At the GW (G₀W₀@r²SCAN) level, BaCu2Se2 (barium copper selenide) [Pnma, #62] shows an energy at which optical absorption first reaches 10 per micrometre of 2.178 eV, a power reflection coefficient at 589 nm of 30.23 %, a n at 589 nm of 3.387, an extinction coefficient κ (λ = 589 nm) of 0.416, a n at 193 nm of 2.440 and an extinction coefficient κ (λ = 193 nm) of 1.769.

According to ωB97X, Sr2Ca2Bi2Se [I4/mmm] (at 4 GPa) has an energy at which optical absorption first reaches 10 per micrometre of 4.911 eV, a power reflection coefficient at 589 nm of 17.13 %, a n at 589 nm of 2.413, an extinction coefficient κ (λ = 589 nm) of 0.000, a n at 193 nm of 2.944 and an extinction coefficient κ (λ = 193 nm) of 1.967.

According to GW (G₀W₀@r²SCAN), Ca2SnSe4 [Cmmm] has an energy at which optical absorption first reaches 10 per micrometre of 3.003 eV, a power reflection coefficient at 589 nm of 19.83 %, a n at 589 nm of 2.595, an extinction coefficient κ (λ = 589 nm) of 0.152, a n at 193 nm of 2.612 and an extinction coefficient κ (λ = 193 nm) of 1.927.

According to evGW@r²SCAN, cinnabar-type HgSe [P3221] (+2.4% shear strain between [11-20] and [1-100]) has an energy at which optical absorption first reaches 10 per micrometre of 2.882 eV, a power reflection coefficient at 589 nm of 30.05 %, a n at 589 nm of 3.421, an extinction coefficient κ (λ = 589 nm) of 0.141, a n at 193 nm of 1.457 and an extinction coefficient κ (λ = 193 nm) of 2.137. When unstrained HgSe (F-43m) is measured, the refractive index is 3.46 (at 589 nm).

At the HSE06+D3 level, RuO4 [C2/c] (at 1.5 GPa) shows an energy at which optical absorption first reaches 10 per micrometre of 3.935 eV, a power reflection coefficient at 589 nm of 15.79 %, a n at 589 nm of 2.319, an extinction coefficient κ (λ = 589 nm) of 0.000, a n at 193 nm of 2.003 and an extinction coefficient κ (λ = 193 nm) of 0.217.

According to HSE06 hybrid DFT, HgN4H8Cl2 [C2/m, #12] (in the ZnN4H8Cl2 lattice) has an energy at which optical absorption first reaches 10 per micrometre of 6.049 eV, a power reflection coefficient at 589 nm of 7.852 %, a n at 589 nm of 1.779, an extinction coefficient κ (λ = 589 nm) of 0.000, a n at 193 nm of 2.232 and an extinction coefficient κ (λ = 193 nm) of 0.340.

According to HSE06 hybrid DFT, CaAgSb (calcium silver antimonide) [Pnma, #62] (under biaxial strain of +1.5% in the (001) plane, other dimensions fixed) has an energy at which optical absorption first reaches 10 per micrometre of 1.834 eV, a power reflection coefficient at 589 nm of 40.56 %, a n at 589 nm of 4.347, an extinction coefficient κ (λ = 589 nm) of 0.815, a n at 193 nm of 1.137 and an extinction coefficient κ (λ = 193 nm) of 1.748.

According to B3PW91, stillwellite-type PbBPO5 (under biaxial strain of -1.2% in the (10-10) plane) has an energy at which optical absorption first reaches 10 per micrometre of 6.783 eV, a power reflection coefficient at 589 nm of 8.189 %, a n at 589 nm of 1.802, an extinction coefficient κ (λ = 589 nm) of 0.000, a n at 193 nm of 2.219 and an extinction coefficient κ (λ = 193 nm) of 0.000.

At the HSE06 hybrid DFT level, Cs4Ag2PBi [Amm2] shows an energy at which optical absorption first reaches 10 per micrometre of 2.297 eV, a power reflection coefficient at 589 nm of 27.80 %, a n at 589 nm of 3.225, an extinction coefficient κ (λ = 589 nm) of 0.118, a n at 193 nm of 1.129 and an extinction coefficient κ (λ = 193 nm) of 0.930.

At the r²SCAN0 level, CsSbN2 [Fd-3m, #227] shows an energy at which optical absorption first reaches 10 per micrometre of 3.676 eV, a power reflection coefficient at 589 nm of 13.11 %, a n at 589 nm of 2.135, an extinction coefficient κ (λ = 589 nm) of 0.000, a n at 193 nm of 2.159 and an extinction coefficient κ (λ = 193 nm) of 0.815.

At the r2SCAN meta-GGA level, monoclinic SrAl2O4 (under biaxial strain of -1.5% in the (010) plane, other dimensions fixed) shows an energy at which optical absorption first reaches 10 per micrometre of 6.521 eV, a power reflection coefficient at 589 nm of 6.426 %, a n at 589 nm of 1.679, an extinction coefficient κ (λ = 589 nm) of 0.000, a n at 193 nm of 2.003 and an extinction coefficient κ (λ = 193 nm) of 0.133. Measurements on unstrained SrAl2O4 (P21) find a refractive index of 1.663 (at 589 nm, greatest principal value).

At the DSH level, NaGaAsH [P63mc, #186] shows an energy at which optical absorption first reaches 10 per micrometre of 3.117 eV, a power reflection coefficient at 589 nm of 22.09 %, a n at 589 nm of 2.774, an extinction coefficient κ (λ = 589 nm) of 0.000, a n at 193 nm of 1.832 and an extinction coefficient κ (λ = 193 nm) of 1.839.